Calculated properties

[PBEsol on rescaled r²SCAN geometries] titanium disilicide (TiSi₂) (space group Cmcm, No. 63), O bound to the Si vacancy, the lowest of the inequivalent Si sites, O next to 1 Si and 2 Ti, including the vacancy's formation, O taken from O2 gas, removed Si referred to the pure element (remark: not checked against measurements): heat of solution without zero-point correction = -0.71 eV, solution energy with zero-point vibrational energy (ZPVE) evaluated at the r2SCAN level = -0.69 eV
[DD-r²SCAN] wurtzite gallium nitride, O–vacancy defect pair (O_{N}–V_{Ga}), in its lowest form at each charge (remark: not checked against measurements): algebraically smallest eigenvalue of P_ij, the elastic dipole tensor, in the -1 charge state with E_F at the valence-band edge (positive if the crystal expands) = -0.3 eV, middle principal elastic dipole moment at charge -1, Fermi level at VBM (sign convention: positive expands the crystal) = 3.3 eV, largest eigenvalue of the defect force-dipole tensor at charge -1, with the Fermi level at the valence band edge (positive when the defect expands the lattice) = 4.4 eV
[r²SCAN+rVV10] (101) face of alpha-cristobalite SiO₂ carrying 4.9 hydroxyls per square nanometre as single silanols, C atom (in C2H7O3Si; bonded to 3 H and O; one of 2 alike) of the adsorbed product of the step O-Si(nPr)(OMe)2* + H2O → O-Si(OH)(OMe)2* + C3H8 (earlier: Si(nPr)(OMe)3 binds at O-H and loses OMe as MeOH), coverage 0.61 per nm² (remark: the product may have lower forms): interatomic distance between bonded C and H atoms = 1.09 angstrom, interatomic distance between bonded C and O atoms = 1.43 angstrom, height z (z = 0 at the top heavy atom of the adsorbate-free surface) = 1.7 angstrom
[CCSD(T)//ωB97X-D3(BJ)] gas-phase dissociative ionization e⁻ + Me2S → SMe + CH3⁺ + 2 e⁻, parent molecule: dimethyl sulfide (remark: not checked against measurements): thermochemical reaction threshold ΔE(0 K) = 12.88 eV
[r²SCAN-D4//ωB97X-D3(BJ)] ion-pair production in the gas phase (e + TeOF₂ → TeF₂⁺ + O⁻ + e) (remark: not checked against measurements): thermochemical reaction threshold ΔE(0 K) = 12.18 eV
[scalar-relativistic ωB97M-V] yttrium–thallium neutral-atom pair in isolation, lowest electronic state found, relative to the separate atoms (remark: not checked against measurements): E_int at R = 0.35 Å = 10663.1 eV, E_int at R = 0.4 Å = 7352.6 eV, E_int at R = 0.45 Å = 5154.4 eV, E_int at R = 0.5 Å = 3676.5 eV, E_int at R = 0.6 Å = 2013.7 eV, E_int at R = 0.7 Å = 1184.3 eV
[r2SCAN] amorphous InGaZnO4 (cooled at 270 K/ps), In atom (bonded to 6 O; 3.22 Å from the defect) at interstitial H (charge -1; as a hydroxyl; nearest metals Ga at 2.4 Å, In at 2.6 Å, In at 2.6 Å, Zn at 3.0 Å and Ga at 3.2 Å) (remark: not checked against measurements; a learned potential made the glass; it may ionize in a larger cell; metals trap two of the electrons, and in HSE06 such forms are almost never as stable as charge +1; includes a lasting rearrangement of the glass; without the cell's charged background, about 0.2 eV higher per unit of positive charge; with the core hole its sign may differ): In 1s binding energy shift without final-state effects, relative to the In average in the defect-free film = -0.18 eV, change in the atom's initial-state In 1s binding energy on introducing the defect = 0.08 eV
[rev-vdW-DF2] SiH₂Br* → SiHBr* + H* on Mo(321) (remark: this method missed its lab check; the saddle has no imaginary mode on a rigid slab): activation barrier relative to the adsorbed reactant = 0.00 eV
[PBEsol on rescaled r²SCAN geometries] tungsten (W) (space group Im3̄m, No. 229), freestanding 0.63-nm-thick (100)-oriented thin film, 4 atomic layers, 300 K, current along [001] (remark: not checked against measurements; functionals differ widely on its moments): Sharvin conductance per unit width = 9.09 G₀/nm, Sharvin conductance per unit cross section G_Sh/A = 1.12 ×10¹⁵ S/m², conductance per unit cross section relative to bulk in the ballistic limit = 1.13, σ/σ_bulk (same constant τ) = 0.519
[harmonic transition-state theory on RPBE//rev-vdW-DF2] surface step CH₃OH* + F* → CH₃O* + HF* on the (0001) face of ruthenium (remark: a lower minimum lies just before the saddle): log10 of the forward reaction rate per site in s⁻¹ at unit coverages and 200 °C = 11.0, log10 of the forward reaction rate per site in s⁻¹ at unit coverages and 300 °C = 11.3, log10 of the forward reaction rate per site in s⁻¹ at unit coverages and 400 °C = 11.6
[HSE06] N on O's site with added F near the interface of amorphous SiO2 on amorphous InGaZnO4 (model 2), 1.5 Å into the amorphous InGaZnO4 from interface 1 (remark: one site in one model; includes a wider rearrangement of the stack; not checked against measurements): reaction energy of passivation with F₂ as the atomic reservoir, E_F at midgap of amorphous InGaZnO₄ (negative if exothermic) = -2.69 eV, passivation reaction energy at the midgap Fermi level of amorphous InGaZnO₄, HF consumed and 1/2 H₂ formed (negative if exothermic) = 0.22 eV
[ωB97M(2)//PBE0-D3(BJ)] the gas-phase reaction Ti(CH3)2Cp2 → Ti(CH2)Cp2 + CH4 (remark: not checked against measurements): molar reaction enthalpy at 298 K = 76.2 kJ mol⁻¹
[r²SCAN + Boltzmann transport with a constant relaxation time] lutetium palladium silicide (LuPd₂Si) (space group Pnma, No. 62), r2SCAN structure, axes c < b < a (remark: this method missed its lab check on Hall coefficients for a constant mean free path; so anisotropic that a polycrystal's value can lie far from the mean): weak-field ordinary Hall coefficient at 295 K with the magnetic field along the a axis = -10.1 ×10⁻¹⁰ m³/C, ordinary Hall effect (OHE) coefficient in a weak b-axis magnetic field at 295 K (negative for electrons) = -4.45 ×10⁻¹⁰ m³/C, ordinary Hall coefficient R_0 in the low-field limit (T = 295 K, H ∥ c, negative for electrons) = -4.84 ×10⁻¹⁰ m³/C, ordinary ⟨R_H⟩ (295 K, B → 0, orientation average) = -6.47 ×10⁻¹⁰ m³/C
[r²SCAN-D4/SMD//B3LYP-D4] aqueous cleavage of the Si-O bond of Si(OH)3-OSO2OH (a cluster model of SiO2 in sulfuric acid) by water, 3 further explicit waters, in pure water, an alternative to the lowest path found, associative path (remark: this method missed its lab check): activation free energy at 25 °C (largest rise from the reactants or any earlier minimum) = 45.0 kJ mol⁻¹
[r2SCAN] Mg interstitial in a-InGaZnO₄, charge +2, Fermi level at mid-gap, mean over cells' lowest sites (remark: not checked against measurements; a learned potential made the glass): solution energy referenced to bulk Mg = -5.23 eV, dissolution energy with respect to a free Mg atom = -6.94 eV
[r²SCAN-D4//ωB97X-D3(BJ)] gaseous AlCl2(OSiH3), name: dichloro(siloxo)aluminium (remark: not checked against measurements): first vertical ionization energy = 10.50 eV, adiabatic ionization potential = 10.35 eV, AEA = 1.28 eV, VDE (anion) = 2.63 eV